Simulation summary

GGA-PBEsol predicts that BaPbZr₂O₆ (Fm3̄m) has a mean electron effective mass of 0.37 m_e.

GGA-PBEsol gives CsRbSb₂S₄ (C2) a mean electron effective mass of 0.61 m_e.

r2SCAN+D3(BJ) predicts that H2P2ZrO6 (P-3) has a mean electron effective mass of 1.16 m_e.

r2SCAN+D3(BJ) predicts that HfZr₃S₈ (R3̄m) has a mean electron effective mass of 0.48 m_e.

GGA-PBEsol predicts that Cs₄Te₃Se₃ (P1) has a mean electron effective mass of 0.59 m_e.

LAK predicts that Sb2H8IBr (P4mm) (remark: doubtful) has a mean electron effective mass of 0.64 m_e.

r²SCAN predicts that Cd₂Ga₈P₈SeS (Pm) has a mean electron effective mass of 0.16 m_e.

rVV10 gives a 2D sheet of TiSn₃S₃Se₅ (Pm) (2-layer stack) (remark: doubtful: the gap is so narrow that the bands may be inverted) a mean electron effective mass of 0.54 m_e.

HLE17 gives Mg8Zn2S8TeSe (Cm) a mean electron effective mass of 0.27 m_e.

GLLB-SC gives a sheet of MoTe2 (P-6m2) (1 layer) a mean electron effective mass of 0.51 m_e.

r2SCAN+D3(BJ) predicts that SiGeSb₂Se₆ (R3) has a mean electron effective mass of 0.16 m_e.

vdW-DF gives In2Al3P2As3 (C2) a mean electron effective mass of 0.12 m_e.